Computed values

We ran binary-encounter-Bethe (BEB) theory on G0W0 levels//ωB97X-D3(BJ) on gaseous Sn(OAc)2 (name: bis(acetato)tin) (remark: not checked against measurements) and found that its total EI cross section (70 eV) is 19.2 Å², its total EI cross section (100 eV) is 19.2 Å², its total EI cross section (200 eV) is 15.8 Å², its total EI cross section (500 eV) is 9.54 Å² and its total EI cross section (1000 eV) is 5.85 Å².
We ran rev-vdW-DF2 on an ordered monolayer of the carboxylic acid C5H10O2 (R-COOH → RCOO* + H*, R = butyl, H* on a surface anion) on hexagonal La2O3, clean (0001) surface (Γ = 2.99 molecules nm⁻², 2/cell) (remark: not checked against measurements; includes a rearrangement of the surface) and found that its SAM formation energy per molecule vs the unfunctionalized surface and gas-phase precursor (negative if exothermic) is -2.06 eV and its area-normalised energy of reaction between the uncoated substrate and the vapour (negative when exothermic) is -6.2 eV/nm².
When a shorted capacitor of wurtzite Al0.67Sc0.33N (0001) between Mo(110) electrodes (8 cation planes thick, ordered alloy with zigzag chains of the rarer cation, bcc Mo strained to fit the film, abrupt single-domain model, with Ta in place of the metal of the electrode's first plane at its top interface, polarized away from the top interface, planes counted from the interface that the polarization points away from) is calculated with r²SCAN+rVV10 (remark: not checked against measurements), the out-of-plane polar cation–anion displacement δ_z in cation plane 7 is 0.52 Å and the out-of-plane polar cation–anion displacement δ_z in cation plane 8 is 0.56 Å.
We ran optB88-vdW//rev-vdW-DF2 on the reaction H2O2* → 2 OH* on Rh(111) precovered with 1.3 hfac per nm² (1.57 nm² cell, hfac: hexafluoroacetylacetonate) (remark: the same calculation in rev-vdW-DF2 missed its lab check on clean surfaces' barriers; an adsorbed state may be short-lived; the saddle is mainly another motion than the bond's breaking) and found that its barrier height from the adsorbed reactant to the transition state is 0.02 eV.
We ran r2SCAN on an O atom (bonded to 1 Ga and 2 Zn; 3.80 Å from the defect) at an O vacancy (charge 0; the missing O was bonded to 2 In and 1 Ga; nearest metals In at 1.7 Å, In at 1.9 Å, Ga at 2.6 Å, Ga at 3.1 Å and Ga at 3.4 Å) in amorphous In-Ga-Zn oxide (In:Ga:Zn = 3:2:1) (remark: such values missed their lab check; a learned potential made the glass) and found that its ¹⁷O QCC (C_Q) is 5.51 MHz and its EFG tensor asymmetry is 0.70.
When an O atom (neighbours Ga at 1.81 Å (which has 4 O), Ga at 1.83 Å (4 O), Zn at 2.04 Å (4 O); 2.28 Å from the defect) at an O vacancy (charge +2; the missing O was bonded to 1 Ga and 3 Zn; nearest metals Zn at 2.0 Å, Zn at 2.3 Å, Zn at 2.5 Å, Ga at 3.2 Å and Ga at 3.2 Å) in amorphous gallium zinc oxide with an atomic Ga:Zn ratio of 1:1 (spectral broadening 1 eV, measured ZnO peak used as the energy calibration standard) is calculated with r²SCAN with half a core hole (remark: not checked against measurements; a learned potential made the glass; includes a lasting rearrangement of the glass), the oxygen K-edge photoabsorption cross section at peak 1 of 4 is 0.99 Mb, the O K-edge XANES peak height (absolute cross section, 2nd of 4 peaks) is 0.82 Mb, the maximum cross-section of the 3rd of 4 peaks in the O K-edge absorption spectrum is 0.87 Mb and the σ_abs at the 4th of 4 O K-edge maxima is 0.50 Mb.
When one Kr atom in amorphous phase of LaAlO3 (one amorphous cell, at the diffusion path's bottleneck, nearest atom 1.81 Å from its center in the gas-free matrix, minimum penetrant–matrix distance Kr–O 2.56 Å) is calculated with transition-state theory on r²SCAN+rVV10 (remark: not checked against measurements; a learned potential made the glass; bonds of the glass change; what the saddle joins is unconfirmed; the barrier is only a lower bound for its path; a lower path may be missing; uncertain by an order of magnitude or more; a real film may be far more permeable), the log_10 of the 25 °C dilute-gas permeability through that cell, expressed in mol s⁻¹ m⁻¹ Pa⁻¹ is -70.7, the log_10 of the 200 °C dilute-gas permeability through that cell, expressed in mol s⁻¹ m⁻¹ Pa⁻¹ is -49.9 and the log_10 of the 400 °C dilute-gas permeability through that cell, expressed in mol s⁻¹ m⁻¹ Pa⁻¹ is -39.4.
When a regular Si-Si bond with added Cl near the interface of nitrided SiO2 on Si(001) (1.2 Å into the Si from interface 1) is calculated with HISS (remark: one site in one model; the defect moves or rebonds away from this site; not checked against measurements), the detachment energy of chlorine as a free atom, with the charge state staying at 0 is 1.21 eV.
When a surface Ir atom (bonded to 9 Ir, and to Ti of the adsorbate; 0.1 Å above the adsorbate-free surface's top heavy atom) beside the adsorbed product of the step TiCl4 → TiCl3* + Cl* on bare Ir(111) (coverage 0.98 per nm²) is calculated with PBEsol ΔSCF on r²SCAN+rVV10 geometries (remark: its lab check passed, but had no case like this; the product may have lower forms), the Ir 4f7/2 core-level binding energy (CLBE, Fermi-level reference, aligned to one measured peak) is 60.54 eV and the binding energy offset of the iridium 4f7/2 photoemission peak from the substrate's own peak is -0.27 eV.
When the [0-11]-oriented step edge, as found on vicinal surfaces inclined toward (100), on the (211) face of tungsten (W) (Im-3m) (obtained from the unreconstructed stepped (833) surface with single-layer steps and 10.0 Å terraces) is calculated with r²SCAN+rVV10 on rescaled PBEsol geometries (remark: this method missed its lab check; depends on the convention for the terraces' area, here their perpendicular projection), the ledge formation energy per edge repeat unit is 717 meV and the step energy per unit length is 160.0 meV/Å.
We ran HSE06 on K on Y's site in YAl3N4 (Cm) (an ordered alloy) and found that its zero-phonon line energy E_ZPL for capture of an electron by the defect with charge -1 is 1.89 eV, its reorganization energy for electron capture by the q = -1 defect is 0.84 eV, its ⟨ħω⟩ (e⁻ capture, initial q = -1) is 65 meV, its lower-bound Huang-Rhys factor for capture of an electron by the defect with charge -1 is 12.8, its classical barrier height E_b for radiationless electron capture at defect charge -1 is 0.34 eV and its peak emission energy E_em for electron capture at charge -1 (if radiative) is 1.06 eV.
When an O atom (bonded to 2 In and 1 Ga; 3.50 Å from the defect) at an O vacancy (charge 0; the missing O was bonded to 1 In, 1 Ga and 1 Zn; nearest metals Ga at 1.6 Å, In at 1.6 Å, Zn at 2.0 Å, In at 3.3 Å and Zn at 3.4 Å) in amorphous In-Ga-Zn-O (In:Ga:Zn = 2:1:2) is calculated with LAK on r²SCAN geometries (remark: such values missed their lab check; a learned potential made the glass), the ¹⁷O QCC (C_Q) is 4.31 MHz.
We ran r²SCAN+rVV10 on anatase TiO2 with 1 Zn for Ti and 2 interstitial H in 16 formula units (lowest arrangement found, stress-free, space group P1, the ideal anatase cell's axes a ≤ b) (remark: not checked against measurements) and found that its a-axis lattice constant is 3.773 Å, its length of lattice vector b is 3.778 Å, its lattice constant c is 9.599 Å, its V/Z is 34.21 Å³ and its largest departure of a unit-cell angle from 90° is 0.2 °.
When interstitial O at the interfaces of SiO2 with both polar surfaces of 4H-SiC (0.6 Å into the amorphous SiO2 from interface 2, the C face, (000-1), of 4H-SiC against SiO2, bonded to 1 C + 2 Si at charge +2, bonded to 2 Si at charge -2) is calculated with HSE06 (remark: one site in one model; a metastable level; its depth differs with its charge; this method missed its lab check), the ε(+2/+1) − E_VBM, 4H-SiC is 0.57 eV, the E_CBM − ε(+2/+1) in 4H-SiC is 2.56 eV, the thermodynamic charge-state transition energy (+2/+1) measured from the valence band top of amorphous SiO2 is 2.89 eV and the energy from the +2/+1 transition level up to the amorphous SiO2 CBM is 4.58 eV.
We ran r²SCAN+rVV10 on the band of the C-C stretch of CH3 bonded to C (mixed with the rock of CH3 bonded to C; skeletal bend at C bonded to three C and N; the highest in wavenumber of 3 such; 4 modes per cell) at the reacting site after the step N-H* + Mo(NtBu)2(NMe2)2 → N-Mo(NtBu)2(NMe2)* + HNMe2 on β-Si3N4(0001) with 6.0 NH2 and 6.0 NH per nm² (1.5 nm² cell) (remark: such values missed their lab check in r2SCAN+rVV10; the product may have lower forms) and found that its intensity-weighted average harmonic wavenumber is 1227 1/cm and its harmonic vibrational frequency upon H-to-D isotopic substitution is 1192 1/cm.
We ran DD-RSH-CAM on Ca_{Al} in α-aluminum fluoride (R-3c) (remark: this method missed its lab check on levels) and found that its zero-phonon line energy E_ZPL for capture of an electron by the defect with charge 0 is 10.97 eV, its reorganization energy for electron capture by the q = 0 defect is 4.00 eV, its ⟨ħω⟩ (e⁻ capture, initial q = 0) is 35 meV, its lower-bound Huang-Rhys factor for capture of an electron by the defect with charge 0 is 115.5, its classical barrier height E_b for radiationless electron capture at defect charge 0 is 3.05 eV and its peak emission energy E_em for electron capture at charge 0 (if radiative) is 6.98 eV.
We ran r2SCAN on polar orthorhombic (Pca21) Hf0.5Zr0.5O2 (clamped to the polar phase's (101) plane at -1% biaxial strain, in its own lowest orientation, one quasi-random Hf16Zr16O64 cell) (remark: not checked against measurements) and found that its energy difference from the polar Pca2_1 film, E − E_film(Pca2_1) is 0.0 meV per formula unit.
We ran r²SCAN + Kubo-Greenwood on PBEsol geometries on randomly distributed N interstitials in zirconium disilicide (ZrSi2) (Cmcm) (concentration of 5.9 per 100 host sites, no thermal vibrations, isotropic average) (remark: not checked against measurements; the interstitials may not be on their most stable site) and found that its residual resistivity ρ_0 is 120 uOhm cm and its residual resistivity per unit defect concentration is 20 μΩ cm per % of sites.
When AlCl3 + Si2Cl6 → Al(SiCl3)Cl2 + SiCl4 (silylation, gas phase) is calculated with ωB97X-D3(BJ), the Al-Si distance (new bond, first product) is 2.41 Å, the Mayer bond order between the newly bonded Al and Si atoms in the first product is 0.87, the partial atomic charge (Hirshfeld) on Al in product 1 is 0.46 e, the Si-Cl bond length in the second product (bond formed by the reaction) is 2.02 Å, the Si–Cl Mayer bond order in the second product (new bond) is 1.25 and the Hirshfeld partial charge q(Si) in the second product is 0.34 e.
We ran HSE06+D3(BJ) on an O-vacancy–2F complex near the interface of an amorphous Al2O3 overlayer on monolayer MoS2 (z = 1.5 Å into amorphous Al2O3, with z = 0 at interface 1) (remark: one site in one model; includes a wider rearrangement of the stack; a lower structure may be missing; not checked against measurements) and found that its binding energy (positive if bound) relative to 2 separate atoms of interstitial F 5.2 Å into the amorphous Al2O3 (Fermi level at the VBM of monolayer MoS2) is 0.96 eV, its binding energy (positive if bound) relative to 2 separate atoms of interstitial F 5.2 Å into the amorphous Al2O3 (Fermi level at mid-gap of monolayer MoS2) is 0.96 eV and its binding energy (positive if bound) relative to 2 separate atoms of interstitial F 5.2 Å into the amorphous Al2O3 (Fermi level at the CBM of monolayer MoS2) is 0.96 eV.
When a bilayer of GaSe-type GaInS2 (S-Ga-In-S from the bottom) on SnS2 midway between AbC AbbA and AbC BccB stacking (sites lettered from the bottom, anions in capitals, strained to a common lattice) is calculated with HSE06-D3(BJ) on r²SCAN+rVV10 geometries (remark: not checked against measurements), the electrostatic potential step Δφ across the slab (vacuum above minus below) is -436.6 mV.
When the reactant complex of the gas-phase abstraction In(CH3)3 + Br → In(CH2)(CH3)2 + HBr (doublet) is calculated with PW6B95-D3(BJ)//ωB97X-D3(BJ) (remark: not checked against measurements), the ΔH_298 with respect to the isolated reactants is -132.1 kJ/mol.
We ran r2SCAN on platinum dialuminide (PtAl2) (Fm-3m) (remark: not checked against measurements) and found that its ballistic conductance per cross-sectional area of the bulk crystal for [110] transport at 300 K is 0.890 ×10¹⁵ S/m².
We ran HSE06 on La on Zr's site next to La on Zr's site in monoclinic ZrO2 (P21/c) (charge -1, spin 1/2, about C1 symmetry, nucleus: O with 2 Zr at 2.18 Å and 1 La at 2.54 Å, with the most spin) (remark: this charge is never the stable one) and found that its oxygen-17 hyperfine interaction tensor eigenvalue closest to zero is 76.9 MHz, its ¹⁷O HFC principal value A_ii (second largest in magnitude) is 77.1 MHz, its ¹⁷O A-tensor eigenvalue of largest magnitude is -292 MHz and its core-polarization contribution to the ¹⁷O isotropic hyperfine coupling constant is 105 MHz.
We ran r²SCAN (VASP) on interstitial sodium atom at an I₂-type stacking fault on (0001) in cadmium selenide (CdSe) (P63mc) (net charge +1, measured from its minimum-energy bulk position on whichever side of the polar fault is lower in energy) (remark: not checked against measurements; uncertain by about 0.01 eV from the potential step across the fault) and found that its defect site energy at a distance of 12.3 Å from the central plane of the fault in the cation-face direction (coordination: 6 Se, 3 Cd) is 0.052 eV.
When the reaction H2O* + O* → 2 OH* on Si-terminated Mo3Si(110) precovered with 11.8 O per nm² (lateral cell area: 1.35 nm²) is calculated with rev-vdW-DF2 (remark: not checked against measurements; the surface itself rearranges; an adsorbed state may be short-lived; the layer has a lower arrangement that the search missed), the reaction energy E_rxn, non-interacting separate adsorbates is -0.97 eV.
We ran HSE06-D3(BJ)//r²SCAN+rVV10 on the reaction O-Mn(C5H5)* + H2O + H2O → O-Mn(OH)* + CpH + H2O (co-reactant's ligand exchange; following O-H* + MnCp2 → O-Mn(C5H5)* + CpH; the grafted Mn is bonded to one O and one OH of the surface) on α-cristobalite SiO2(101) with 4.9 single silanols per nm² (1.63 nm² cell) (remark: r2SCAN+rVV10 missed its lab check on barriers; a higher saddle may lie on the way; a second program differs on some of this step's energies; the reference surface isn't in its lowest form; the reference surface relaxed to a lower form) and found that its activation barrier relative to the adsorbed state is 1.37 eV, its apparent activation energy (TS relative to the separated reactants) is -0.30 eV, its reverse barrier from the adsorbed products is 0.63 eV and its effective energy barrier including the desorption step (largest climb from any state to any later state) is 1.87 eV.
When the ligand transfer F* + BBr3 → Br* + BFBr2, which hands Br to a top Al atom (originally bonded to 4 F and 2 O) on amorphous AlOF (1.39 nm² cell) is calculated with RPBE//r²SCAN+rVV10 (remark: r2SCAN+rVV10 missed its lab check on barriers; a lower path may exist; includes a rearrangement after desorption; one site of one small amorphous model; the saddle may be that of another motion; the starting site has a lower form), the overall activation barrier including product desorption (maximum energy increase from any state to a subsequent one) is 1.49 eV.
When the hcp Ru symmetric tilt grain boundary with boundary plane (20-21) and tilt axis [1-210] (T = 0 K, tension along the boundary normal with fixed in-plane cell, 44-site bicrystal 2.7 Å wide at its narrowest, 13 Å boundary separation, cutoff 450 eV, ε referenced to the clean bicrystal's length) is calculated with r2SCAN, the d_Ru–Ru, most-stretched bond, at 0% strain is 2.80 Å and the maximum void radius (center to nearest nucleus) at 0% strain is 2.0 Å.
When an O atom (bonded to 1 In and 2 Ga; 3.86 Å from the defect) at interstitial H (charge +1; as a hydroxyl; nearest metals Zn at 2.3 Å, Zn at 2.4 Å, Ga at 2.4 Å, Ga at 2.5 Å and In at 3.0 Å) in amorphous In-Ga-Zn-O (In:Ga:Zn = 2:3:1) is calculated with HSE06 on r²SCAN geometries (remark: such values missed their lab check; a learned potential made the glass), the ¹⁷O QCC (C_Q) is 4.22 MHz.
When the reaction SiCl2F2* → SiCl2F* + F* on Si/Ti-terminated Ti5Si3(0001) is calculated with harmonic transition-state theory on optB88-vdW//rev-vdW-DF2 (remark: the same calculation in rev-vdW-DF2 missed its lab check on barriers; the program warned about an electronic state; the barrier may be too low, as DFT didn't follow the whole path; it probably has a faster way to split), the log10 k_f(200 °C) in s⁻¹ is 10.7, the log10 k_f(300 °C) in s⁻¹ is 11.1, the log10 k_f(400 °C) in s⁻¹ is 11.3, the base-10 logarithm of the per-site reverse rate constant in s⁻¹ at 300 °C and unit coverages is -1.7 and the log₁₀ of the surface reaction probability per collision from the gas phase at 300 °C is 0.0.
We ran DD-PBE0 on HSE06 geometries on v_{Al}-Ga_{Al} in alpha-alumina (charge -2, spin 1/2, about C1 symmetry, nucleus: Al with 6 O at 1.83 to 2.00 Å, 2.0 Å from the atom with the most spin) and found that its quadrupole coupling constant C_Q(²⁷Al) is 5.27 MHz and its spin-up minus spin-down electron count in the atom's Voronoi cell is -0.006 electrons.